We ran DFT (PBE) on YAlN2 (P4/mmm) (remark: without LO-TO splitting) and found that its highest optical phonon frequency at Γ is 593 cm^-1.
When hcp Tb (P63/mmc) is calculated with SevenNet-0 (machine-learned potential) (remark: without LO-TO splitting), the highest optical phonon frequency at Γ is 80 cm^-1.